Relaxed structures from a DFT study of Si on N's site at the intrinsic stacking fault on (111) in AlN (F-43m)

They can include metastable forms, forms that only their symmetry keeps from distorting, and reference structures, such as a clean host or a free molecule. Many lattices were held, and may come from another functional. Learned potentials proposed many of the starting structures, and made any amorphous part.

A periodic cell with the fault and a point defect at one site (132 Al, 131 N and 1 Si atoms, charge -1), relaxed in r2SCAN:
264
Lattice="9.2651 -5.3492 0 0 10.6984 0 0 0 27.6933" pbc="T T T"
Al 9.263 -5.348 0.018
Al 4.632 -2.674 0.013
Al 7.724 -2.677 0.021
Al 3.085 0.002 0.018
Al 6.176 -0.001 0.013
Al 9.263 0.004 0.013
Al 1.542 2.675 0.018
Al 4.624 2.673 0.021
Al 7.716 2.675 0.013
Al 6.173 5.349 0.013
Al 3.085 5.353 0.013
Al 1.542 8.032 0.021
N 9.263 -5.348 1.914
N 4.632 -2.674 1.91
N 7.721 -2.674 1.915
N 3.086 0.002 1.914
N 6.176 0.001 1.91
N 9.263 0.003 1.91
N 1.542 2.676 1.914
N 4.629 2.675 1.915
N 7.718 2.676 1.91
N 3.086 5.352 1.91
N 6.173 5.35 1.91
N 1.542 8.028 1.915
Al 6.176 -3.565 2.53
Al 1.542 -0.889 2.534
Al 4.632 -0.89 2.53
Al 7.72 -0.89 2.53
Al -0.001 1.784 2.534
Al 3.086 1.784 2.534
Al 6.174 1.784 2.53
Al 9.263 1.786 2.53
Al 1.542 4.46 2.53
Al 4.63 4.459 2.53
Al 7.718 4.459 2.53
Al 3.087 7.135 2.53
N 6.176 -3.565 4.423
N 1.543 -0.889 4.427
N 4.632 -0.89 4.424
N 7.72 -0.89 4.423
N -0.001 1.785 4.427
N 3.086 1.785 4.427
N 6.175 1.784 4.423
N 9.263 1.785 4.423
N 1.543 4.46 4.423
N 4.63 4.459 4.423
N 7.719 4.459 4.423
N 3.087 7.134 4.423
Al 7.72 -4.456 5.047
Al 3.087 -1.781 5.047
Al 6.176 -1.782 5.047
Al 9.264 -1.781 5.047
Al 1.543 0.893 5.05
Al 4.631 0.893 5.047
Al 7.72 0.893 5.046
Al 3.087 3.568 5.047
Al 6.175 3.567 5.046
Al 9.263 3.568 5.047
Al 1.543 6.243 5.047
Al 4.631 6.242 5.046
N 7.72 -4.456 6.937
N 3.087 -1.781 6.937
N 6.176 -1.782 6.936
N 9.264 -1.782 6.937
N 1.543 0.893 6.939
N 4.631 0.893 6.937
N 7.72 0.893 6.935
N 3.087 3.567 6.937
N 6.175 3.567 6.936
N 9.264 3.568 6.937
N 1.543 6.243 6.936
N 4.631 6.242 6.935
Al 9.264 -5.348 7.564
Al 4.631 -2.674 7.561
Al 7.72 -2.673 7.563
Al 3.087 0.001 7.564
Al 6.176 0.002 7.561
Al 9.263 0.002 7.561
Al 1.543 2.676 7.564
Al 4.631 2.676 7.563
Al 7.72 2.675 7.561
Al 3.088 5.351 7.561
Al 6.175 5.351 7.561
Al 1.543 8.025 7.563
N 6.175 0.003 9.446
N 9.262 0 9.446
N 7.721 2.675 9.446
N 3.088 5.349 9.446
N 6.175 5.352 9.446
N 4.63 8.024 9.446
N 9.264 -5.348 9.45
N 7.719 -2.673 9.45
N 3.087 0.001 9.45
N 1.543 2.675 9.45
N 4.632 2.676 9.45
N 1.543 8.024 9.45
Al 6.173 -3.564 10.078
Al 9.263 -3.565 10.079
Al 1.543 -0.891 10.079
Al 4.634 -0.892 10.074
Al 7.717 -0.889 10.078
Al 3.088 1.784 10.079
Al 6.178 1.785 10.078
Al 9.263 1.781 10.078
Al 1.543 4.461 10.074
Al 4.633 4.46 10.078
Al 7.717 4.457 10.074
Al 3.087 7.13 10.078
N 9.261 -3.565 11.966
N 4.636 -0.895 11.954
N 7.715 -0.888 11.961
N 3.089 1.785 11.966
N 6.18 1.785 11.961
N 9.263 1.778 11.961
N 1.542 4.464 11.954
N 4.635 4.461 11.961
N 7.714 4.455 11.953
N 3.087 7.127 11.961
N 6.17 7.135 11.961
N 1.542 9.805 11.966
Al 3.097 -1.789 12.585
Al 6.177 -1.784 12.605
Al 9.263 -1.771 12.585
Al 1.542 0.892 12.594
Al 4.641 0.886 12.585
Al 7.719 0.892 12.607
Al 3.087 3.578 12.585
Al 6.173 3.566 12.604
Al 9.253 3.56 12.585
Al 1.542 6.243 12.604
Al 4.631 6.241 12.607
Al 7.709 6.235 12.585
N 6.179 -1.786 14.482
N 9.263 -1.761 14.451
N 1.542 0.891 14.477
N 4.65 0.88 14.45
N 7.718 0.891 14.483
N 3.086 3.589 14.45
N 6.17 3.563 14.482
N 9.243 3.555 14.45
N 1.542 6.246 14.482
N 4.63 6.241 14.483
N 7.699 6.229 14.451
N 3.106 8.904 14.45
Al 9.226 -3.545 15.039
Al 3.123 1.804 15.039
Al 1.542 9.764 15.038
Al 4.633 -0.893 15.11
Al 7.72 -0.89 15.117
Al 6.175 1.781 15.117
Al 9.261 1.783 15.117
Al 1.542 4.46 15.11
Al 4.629 4.459 15.117
Al 7.716 4.456 15.11
Al 3.088 7.133 15.117
Al 6.174 7.13 15.117
N 9.198 -3.529 16.882
N 3.151 1.82 16.882
N 1.542 9.732 16.881
N 4.63 -0.892 16.992
N 7.717 -0.888 16.994
N 6.177 1.782 16.994
N 9.26 1.78 16.994
N 1.542 4.457 16.992
N 4.631 4.461 16.994
N 7.718 4.457 16.992
N 3.088 7.129 16.994
N 6.17 7.131 16.994
Al 1.542 0.891 17.283
Al 7.727 -4.46 17.63
Al 3.083 -1.775 17.629
Al 6.178 -1.785 17.623
Al 4.621 0.889 17.629
Al 7.718 0.892 17.623
Al 0.003 3.559 17.63
Al 3.08 3.559 17.629
Al 6.17 3.564 17.623
Al 1.541 6.245 17.623
Al 4.63 6.24 17.623
Al 0 8.924 17.629
N 6.202 -1.8 19.519
N 9.218 -1.672 19.525
Si 1.541 0.891 19.49
N 4.748 0.875 19.525
N 7.718 0.891 19.513
N 6.146 3.55 19.519
N 9.188 3.471 19.525
N 3.131 3.677 19.525
N 4.63 6.241 19.513
N 7.599 6.224 19.525
N 1.541 6.273 19.519
N 3.159 8.821 19.525
Al 7.752 -2.694 20.143
Al 7.661 2.634 20.15
Al 4.596 2.655 20.143
Al 3.092 5.419 20.15
Al 1.541 8.063 20.143
Al 6.237 -0.029 20.15
Al 9.255 0.069 20.15
Al 6.11 5.32 20.15
Al 4.687 7.983 20.15
Al 3.319 -0.135 20.252
Al 1.542 2.944 20.252
Al 9.029 5.214 20.252
N 7.733 -2.683 22.047
N 4.615 2.666 22.047
N 1.542 8.041 22.047
N 4.659 -2.685 22.058
N 6.197 -0.02 22.058
N 7.689 2.664 22.058
N 6.15 5.33 22.058
N 0.003 5.38 22.058
N 3.08 5.38 22.058
N 3.156 -0.041 22.155
N 1.542 2.757 22.155
N 9.191 5.308 22.155
Al 1.541 -0.879 22.667
Al 4.68 -0.92 22.727
Al 7.743 -0.9 22.67
Al 0.008 1.777 22.667
Al 3.075 1.777 22.667
Al 6.154 1.766 22.67
Al 9.257 1.809 22.67
Al 4.605 4.45 22.67
Al 7.667 4.429 22.727
Al 1.541 4.516 22.727
Al 6.194 7.115 22.67
Al 3.091 7.158 22.67
N 9.263 -3.566 24.584
N 1.541 -0.89 24.584
N 4.655 -0.906 24.613
N 7.73 -0.895 24.573
N 3.085 1.783 24.584
N 6.165 1.776 24.573
N 9.26 1.796 24.573
N 7.693 4.444 24.613
N 1.542 4.488 24.613
N 4.618 4.455 24.573
N 3.088 7.145 24.573
N 6.183 7.125 24.573
Al 3.088 -1.775 25.197
Al 6.195 -1.794 25.204
Al 1.542 0.892 25.195
Al 4.625 0.887 25.197
Al 7.718 0.892 25.184
Al 0.005 3.565 25.197
Al 3.078 3.565 25.197
Al 6.153 3.555 25.204
Al 9.26 3.574 25.197
Al 4.63 6.242 25.184
Al 7.723 6.236 25.197
Al 1.541 6.265 25.204
N 3.087 -1.781 27.096
N 6.183 -1.787 27.099
N 1.542 0.893 27.097
N 4.63 0.891 27.096
N 7.718 0.893 27.085
N -0.001 3.568 27.096
N 3.084 3.568 27.096
N 6.165 3.562 27.098
N 9.262 3.569 27.096
N 4.63 6.242 27.085
N 7.719 6.24 27.096
N 1.542 6.253 27.098

A periodic cell with the fault and a point defect at one site (132 Al, 131 N and 1 Si atoms, charge -1), relaxed in r2SCAN:
264
Lattice="9.2651 -5.3492 0 0 10.6984 0 0 0 27.6933" pbc="T T T"
Al 7.753 -2.694 0.018
Al 6.24 -0.029 0.025
Al 9.257 0.07 0.025
Al 7.663 2.633 0.025
Al 4.598 2.655 0.018
Al 6.111 5.32 0.025
Al 3.094 5.419 0.025
Al 4.688 7.982 0.025
Al 1.543 8.062 0.018
Al 3.328 -0.139 0.127
Al 1.543 2.953 0.128
Al 9.023 5.21 0.128
N 4.66 -2.686 1.933
N 7.734 -2.684 1.922
N 6.199 -0.02 1.933
N 4.617 2.665 1.922
N 7.691 2.663 1.933
N 6.152 5.329 1.933
N 0.004 5.379 1.933
N 3.082 5.379 1.933
N 1.543 8.04 1.922
N 3.16 -0.043 2.031
N 1.543 2.758 2.032
N 9.19 5.307 2.032
Al 1.543 -0.879 2.541
Al 7.745 -0.901 2.546
Al 0.01 1.776 2.541
Al 3.076 1.776 2.541
Al 6.156 1.765 2.546
Al 9.259 1.808 2.545
Al 4.606 4.448 2.546
Al 6.195 7.114 2.546
Al 3.092 7.158 2.546
Al 4.683 -0.922 2.604
Al 7.668 4.427 2.604
Al 1.543 4.517 2.604
N 7.732 -0.896 4.448
N 6.167 1.775 4.448
N 9.262 1.794 4.448
N 4.62 4.454 4.449
N 3.09 7.144 4.449
N 6.185 7.124 4.449
N 1.543 -0.891 4.459
N 4.658 -0.907 4.49
N 0 1.782 4.459
N 3.087 1.782 4.459
N 7.694 4.442 4.49
N 1.543 4.487 4.49
Al 3.09 -1.776 5.072
Al 6.197 -1.795 5.08
Al 1.544 0.891 5.07
Al 4.627 0.885 5.072
Al 7.72 0.891 5.059
Al 0.007 3.564 5.072
Al 3.08 3.564 5.072
Al 6.155 3.554 5.08
Al 9.262 3.573 5.072
Al 4.632 6.24 5.06
Al 7.725 6.235 5.072
Al 1.544 6.265 5.08
N 7.722 -4.459 6.972
N 3.089 -1.782 6.972
N 6.186 -1.788 6.975
N 1.544 0.892 6.972
N 4.632 0.891 6.972
N 7.721 0.892 6.961
N 0.001 3.566 6.972
N 3.087 3.566 6.972
N 6.168 3.561 6.975
N 4.633 6.241 6.961
N 1.544 6.251 6.975
N -0.001 8.917 6.972
Al 4.635 -2.675 7.583
Al 7.727 -2.678 7.591
Al 0.001 0.001 7.588
Al 3.088 0.001 7.588
Al 6.178 -0.001 7.583
Al 1.545 2.674 7.588
Al 4.627 2.672 7.591
Al 7.719 2.674 7.583
Al 6.176 5.348 7.583
Al 0.001 5.351 7.583
Al 3.088 5.351 7.583
Al 1.544 8.03 7.591
N 4.634 -2.674 9.48
N 7.724 -2.675 9.486
N 0.001 0.001 9.485
N 3.089 0.001 9.485
N 6.179 0.001 9.48
N 1.545 2.676 9.485
N 4.632 2.675 9.486
N 7.721 2.675 9.48
N 6.177 5.35 9.48
N 0.001 5.351 9.48
N 3.09 5.351 9.48
N 1.545 8.027 9.486
Al 6.178 -3.566 10.102
Al 1.545 -0.889 10.105
Al 4.635 -0.891 10.101
Al 7.723 -0.89 10.102
Al 0.002 1.784 10.105
Al 3.089 1.784 10.105
Al 6.178 1.784 10.102
Al 1.545 4.46 10.101
Al 4.633 4.459 10.102
Al 7.721 4.458 10.101
Al 0.001 7.134 10.102
Al 3.09 7.134 10.102
N 6.179 -3.564 11.995
N 1.546 -0.889 11.998
N 4.635 -0.89 11.995
N 7.723 -0.889 11.995
N 0.003 1.785 11.998
N 3.09 1.785 11.998
N 6.179 1.785 11.995
N 1.546 4.46 11.995
N 4.635 4.46 11.995
N 7.723 4.46 11.995
N 0.002 7.134 11.995
N 3.091 7.134 11.995
Al 7.723 -4.455 12.619
Al 3.091 -1.781 12.619
Al 6.179 -1.781 12.619
Al 1.547 0.894 12.621
Al 4.636 0.894 12.619
Al 7.723 0.894 12.619
Al 0.002 3.569 12.619
Al 3.091 3.569 12.619
Al 6.179 3.568 12.619
Al 1.546 6.243 12.619
Al 4.635 6.243 12.619
Al 0.002 8.917 12.619
N 7.722 -4.455 14.499
N 3.091 -1.782 14.499
N 6.179 -1.781 14.5
N 1.547 0.894 14.501
N 4.636 0.894 14.499
N 7.723 0.894 14.499
N 0.002 3.569 14.499
N 3.092 3.569 14.499
N 6.179 3.569 14.5
N 1.547 6.243 14.499
N 4.635 6.243 14.499
N 0.002 8.917 14.499
Al 6.178 -3.563 15.118
Al 1.547 -0.89 15.115
Al 4.635 -0.889 15.115
Al 7.723 -0.888 15.118
Al 0.002 1.786 15.115
Al 3.092 1.786 15.115
Al 6.18 1.786 15.118
Al 1.547 4.46 15.115
Al 4.636 4.461 15.118
Al 7.724 4.46 15.115
Al 0.002 7.134 15.118
Al 3.091 7.134 15.118
N 6.177 -3.562 16.996
N 1.547 -0.89 16.992
N 4.633 -0.887 16.992
N 7.721 -0.888 16.996
N 0.001 1.787 16.992
N 3.092 1.787 16.992
N 6.182 1.787 16.996
N 1.547 4.457 16.992
N 4.638 4.462 16.996
N 7.726 4.462 16.992
N 0.003 7.132 16.996
N 3.091 7.132 16.996
Al 7.722 -4.454 17.613
Al 3.091 -1.782 17.613
Al 6.174 -1.777 17.615
Al 1.547 0.894 17.608
Al 4.636 0.895 17.613
Al 7.724 0.894 17.623
Al 0.001 3.57 17.613
Al 3.093 3.569 17.613
Al 6.184 3.572 17.616
Al 1.547 6.238 17.615
Al 4.635 6.243 17.623
Al 0.003 8.916 17.613
N 7.72 -4.452 19.496
N 6.167 -1.774 19.498
N 9.263 -1.781 19.495
N 1.546 0.894 19.49
N 4.637 0.897 19.496
N 7.723 0.894 19.51
N 3.095 3.569 19.496
N 6.19 3.575 19.498
N 1.546 6.229 19.497
N 4.635 6.243 19.51
N 0.004 8.914 19.496
N 3.088 8.914 19.496
Al 4.63 -2.671 20.144
Al 7.71 -2.665 20.12
Al 0 0.001 20.12
Al 3.092 0.001 20.12
Al 6.175 0.005 20.144
Al 1.546 2.679 20.12
Al 4.647 2.684 20.121
Al 7.727 2.678 20.144
Al 0.001 5.347 20.143
Al 3.091 5.347 20.143
Al 6.182 5.354 20.144
Al 1.546 8.011 20.12
N 4.626 -2.671 22.03
N 7.694 -2.657 21.991
N -0.001 0.001 21.997
N 3.091 0.001 21.997
N 6.172 0.007 22.03
N 1.545 2.678 21.997
N 4.662 2.692 21.992
N 7.73 2.679 22.03
N -0.001 5.343 22.029
N 3.091 5.342 22.03
N 6.184 5.356 22.03
N 1.545 7.993 21.991
Al 9.236 -3.547 22.593
Al 3.12 1.802 22.593
Al 1.545 9.773 22.593
Al 6.173 -3.558 22.667
Al 4.627 -0.886 22.669
Al 7.714 -0.889 22.667
Al 6.182 1.791 22.667
Al 1.545 4.452 22.669
Al 4.641 4.46 22.667
Al 7.729 4.463 22.669
Al 0.004 7.127 22.667
Al 3.086 7.127 22.667
N 9.207 -3.532 24.444
N 3.146 1.817 24.444
N 1.544 9.74 24.444
N 6.172 -3.562 24.553
N 4.63 -0.89 24.558
N 7.715 -0.89 24.553
N 6.181 1.787 24.553
N 1.544 4.455 24.558
N 4.638 4.46 24.553
N 7.723 4.46 24.558
N 0.001 7.127 24.553
N 3.087 7.127 24.553
Al 1.544 0.892 24.891
Al 7.728 -4.457 25.196
Al 3.084 -1.776 25.195
Al 6.177 -1.783 25.194
Al 4.625 0.892 25.195
Al 7.721 0.892 25.189
Al 0.004 3.56 25.195
Al 3.084 3.56 25.196
Al 6.177 3.566 25.194
Al 1.544 6.241 25.194
Al 4.632 6.241 25.189
Al 0.004 8.922 25.195
N 6.203 -1.799 27.09
N 9.217 -1.672 27.092
Si 1.543 0.891 27.089
N 4.751 0.876 27.092
N 7.72 0.891 27.08
N 6.148 3.55 27.09
N 9.19 3.469 27.092
N 3.134 3.678 27.092
N 4.631 6.24 27.08
N 7.6 6.225 27.092
N 1.543 6.272 27.089
N 3.161 8.819 27.092

A periodic cell with the fault and a point defect at one site (132 Al, 131 N and 1 Si atoms, charge -1), relaxed in r2SCAN:
264
Lattice="9.2651 -5.3492 0 0 10.6984 0 0 0 27.6933" pbc="T T T"
Al 4.634 -2.674 0.02
Al 7.726 -2.68 0.022
Al 3.082 0.001 0.023
Al 6.178 0.001 0.015
Al 1.541 2.669 0.023
Al 4.634 2.675 0.02
Al 7.726 2.682 0.022
Al 0.001 5.35 0.021
Al 3.09 5.35 0.015
Al 6.186 5.35 0.022
Al 1.542 8.032 0.022
N 4.663 -2.69 1.917
N 7.677 -2.562 1.92
Si 0.003 0.001 1.916
N 3.212 -0.015 1.92
N 6.179 0.001 1.906
N 7.65 2.58 1.919
N 4.608 2.66 1.917
N 1.593 2.787 1.92
N 3.091 5.35 1.907
N 6.059 5.335 1.919
N 0.003 5.382 1.917
N 1.621 7.928 1.92
Al 6.213 -3.585 2.54
Al 4.7 -0.92 2.546
Al 7.716 -0.82 2.546
Al 6.123 1.743 2.546
Al 3.058 1.765 2.54
Al 4.571 4.43 2.546
Al 1.554 4.529 2.546
Al 3.148 7.091 2.546
Al 0.003 7.172 2.54
Al 1.788 -1.03 2.649
Al 0.002 2.062 2.649
Al 7.483 4.32 2.649
N 6.195 -3.574 4.444
N 3.078 1.775 4.444
N 0.004 7.15 4.444
N 4.661 -0.91 4.455
N 7.73 -0.86 4.454
N 6.152 1.773 4.454
N 4.613 4.438 4.454
N 1.543 4.489 4.455
N 3.121 7.122 4.455
N 1.622 -0.933 4.553
N 0.004 1.869 4.553
N 7.651 4.416 4.554
Al 7.736 -4.463 5.061
Al 3.145 -1.812 5.126
Al 6.206 -1.791 5.066
Al 1.537 0.886 5.062
Al 4.617 0.875 5.067
Al 7.72 0.918 5.066
Al 6.129 3.537 5.127
Al 0.004 3.627 5.127
Al 3.068 3.558 5.067
Al 4.656 6.224 5.066
Al 1.553 6.267 5.066
Al 0.004 8.929 5.062
N 7.727 -4.458 6.981
N 3.119 -1.798 7.013
N 6.193 -1.787 6.97
N 1.548 0.891 6.981
N 4.628 0.884 6.971
N 7.723 0.904 6.97
N 0.005 3.597 7.013
N 3.082 3.562 6.971
N 6.156 3.551 7.013
N 4.646 6.233 6.97
N 1.551 6.253 6.97
N 0.005 8.917 6.981
Al 4.658 -2.687 7.604
Al 7.733 -2.676 7.595
Al 0.004 0 7.593
Al 3.088 -0.005 7.596
Al 6.181 0 7.581
Al 1.541 2.673 7.596
Al 4.616 2.663 7.604
Al 7.724 2.682 7.596
Al 3.093 5.35 7.581
Al 6.187 5.344 7.595
Al 0.004 5.374 7.604
Al 1.551 8.031 7.596
N 4.646 -2.68 9.499
N 7.727 -2.675 9.496
N 0.005 0 9.496
N 3.092 -0.002 9.497
N 6.181 0 9.483
N 1.547 2.675 9.497
N 4.628 2.669 9.5
N 7.725 2.675 9.497
N 3.093 5.349 9.483
N 6.182 5.348 9.496
N 0.004 5.359 9.5
N 1.55 8.025 9.496
Al 6.187 -3.569 10.115
Al 1.548 -0.892 10.112
Al 4.639 -0.893 10.107
Al 7.725 -0.89 10.107
Al 0.004 1.782 10.112
Al 3.087 1.78 10.116
Al 6.179 1.782 10.107
Al 1.548 4.46 10.107
Al 4.635 4.456 10.107
Al 7.726 4.458 10.112
Al 0.005 7.138 10.115
Al 3.095 7.131 10.107
N 6.181 -3.568 12.01
N 1.547 -0.892 12.008
N 4.637 -0.892 12.004
N 7.724 -0.891 12.004
N 0.003 1.782 12.008
N 3.09 1.781 12.01
N 6.179 1.782 12.004
N 1.548 4.458 12.004
N 4.635 4.457 12.004
N 7.724 4.457 12.008
N 0.003 7.133 12.01
N 3.092 7.131 12.004
Al 7.724 -4.459 12.627
Al 3.092 -1.784 12.624
Al 6.18 -1.784 12.625
Al 1.546 0.89 12.628
Al 4.635 0.89 12.625
Al 7.724 0.891 12.625
Al 0.003 3.567 12.624
Al 3.091 3.566 12.625
Al 6.179 3.565 12.624
Al 1.548 6.241 12.625
Al 4.636 6.24 12.625
Al 0.003 8.915 12.628
N 7.723 -4.459 14.509
N 3.091 -1.784 14.507
N 6.179 -1.784 14.507
N 1.546 0.891 14.509
N 4.635 0.89 14.508
N 7.722 0.89 14.508
N 0.002 3.566 14.507
N 3.09 3.565 14.508
N 6.178 3.565 14.507
N 1.546 6.24 14.508
N 4.634 6.239 14.507
N 0.002 8.914 14.509
Al 6.178 -3.567 15.121
Al 1.546 -0.893 15.12
Al 4.635 -0.892 15.121
Al 7.722 -0.892 15.121
Al 0.002 1.782 15.12
Al 3.091 1.782 15.121
Al 6.178 1.782 15.121
Al 1.546 4.457 15.121
Al 4.634 4.457 15.121
Al 7.722 4.457 15.12
Al 0.002 7.131 15.121
Al 3.09 7.131 15.121
N 6.176 -3.566 17.001
N 1.544 -0.892 17
N 4.633 -0.892 17.001
N 7.721 -0.893 17.001
N 0 1.782 17
N 3.09 1.783 17.001
N 6.178 1.782 17.001
N 1.545 4.456 17.001
N 4.633 4.458 17.001
N 7.722 4.457 17
N 0 7.13 17.001
N 3.088 7.131 17.001
Al 7.721 -4.458 17.616
Al 3.088 -1.783 17.616
Al 6.176 -1.783 17.619
Al 1.545 0.891 17.616
Al 4.634 0.891 17.619
Al 7.721 0.89 17.619
Al 0 3.564 17.616
Al 3.09 3.566 17.619
Al 6.178 3.566 17.616
Al 1.545 6.239 17.619
Al 4.632 6.241 17.619
Al 0 8.914 17.616
N 7.719 -4.457 19.502
N 3.085 -1.782 19.502
N 6.174 -1.782 19.506
N 1.545 0.892 19.502
N 4.634 0.893 19.506
N 7.72 0.889 19.506
N -0.001 3.563 19.501
N 3.09 3.567 19.506
N 6.179 3.567 19.501
N 1.543 6.238 19.506
N 4.63 6.242 19.506
N -0.001 8.914 19.502
Al 4.627 -2.672 20.134
Al 7.719 -2.674 20.132
Al -0.001 0 20.128
Al 3.089 0.001 20.132
Al 6.176 0 20.141
Al 1.545 2.675 20.132
Al 4.637 2.677 20.134
Al 7.72 2.673 20.132
Al -0.001 5.343 20.134
Al 3.088 5.349 20.141
Al 6.175 5.35 20.132
Al 1.543 8.022 20.132
N 4.62 -2.668 22.017
N 7.715 -2.674 22.014
N -0.001 0 22.009
N 3.09 0.004 22.014
N 6.176 0 22.029
N 9.264 -0.013 22.016
N 1.548 2.675 22.014
N 4.643 2.682 22.016
N 7.722 2.671 22.014
N 3.087 5.349 22.029
N 6.173 5.353 22.014
N 1.541 8.02 22.014
Al 6.163 -3.559 22.639
Al 1.546 -0.893 22.637
Al -0.001 1.786 22.637
Al 3.101 1.791 22.638
Al 7.718 4.457 22.638
Al -0.001 7.117 22.639
Al 4.628 -0.888 22.663
Al 7.719 -0.896 22.662
Al 6.18 1.785 22.662
Al 1.544 4.453 22.662
Al 4.635 4.461 22.663
Al 3.083 7.134 22.663
N 6.149 -3.55 24.51
N 1.545 -0.892 24.515
N 4.626 -0.885 24.549
N 7.719 -0.899 24.549
N 0 1.786 24.515
N 3.116 1.8 24.51
N 6.184 1.786 24.549
N 1.546 4.45 24.549
N 4.638 4.464 24.549
N 7.719 4.457 24.516
N 0 7.101 24.51
N 3.08 7.135 24.549
Al 7.691 -4.44 25.113
Al 1.574 0.91 25.112
Al 0 8.881 25.113
Al 3.081 -1.779 25.188
Al 6.169 -1.782 25.187
Al 4.637 0.898 25.187
Al 7.724 0.885 25.187
Al 0 3.559 25.188
Al 3.096 3.567 25.187
Al 6.183 3.57 25.188
Al 1.541 6.234 25.187
Al 4.628 6.247 25.187
N 7.664 -4.423 26.965
N 1.603 0.926 26.964
N 0.001 8.849 26.965
N 3.087 -1.78 27.077
N 6.173 -1.781 27.073
N 4.637 0.896 27.073
N 7.723 0.887 27.073
N 0.001 3.564 27.077
N 3.095 3.568 27.073
N 6.18 3.569 27.077
N 1.544 6.236 27.073
N 4.63 6.246 27.073
Al 0.001 0.001 27.411
